Computed values

Formula, Space group, Theory, Elastic stiffness coefficient c44 [GPa], ν_VRH, "Speed of sound (longitudinal, polycrystalline) [km/s]", Polycrystalline transverse sound velocity [km/s], Elastic-constant Debye temperature TD [K]
Ta5W2, "I4/mmm, #139", PET-OMat-S (machine-learned potential), 58.32, 0.377, 4.072, 1.810, 233.9
TiIn3C3, "P63/mmc, #194", PET-OMat-S (machine-learned potential), 21.36, 0.361, 4.550, 2.120, 284.8